Formula & System & Theory & Internuclear separation R(Pt–P) [Å] \\
\hline
gaseous Pt(PF3)⁻ & doublet, anion of: (trifluorophosphine)platinum & ωB97X-D3(BJ) & 2.056 \\